Computed values

r2SCAN gives a Ga atom (bonded to 4 O; 2.66 Å from the defect) at interstitial H (charge -1; as a hydroxyl; nearest metals Zn at 2.4 Å, Ga at 2.7 Å, In at 2.8 Å, In at 2.9 Å and Zn at 3.3 Å) in amorphous InGaZnO4 (remark: not checked against measurements; a learned potential made the glass; metals trap two of the electrons, and in HSE06 such forms are almost never as stable as charge +1; includes a lasting rearrangement of the glass; without the cell's charged background, about 0.2 eV higher per unit of positive charge; with the core hole its sign may differ) a Ga 1s BE shift (initial state only) vs. mean Ga BE of the defect-free film of 0.37 eV and an initial-state ΔBE(Ga 1s) vs. the same atom without the defect of 0.01 eV.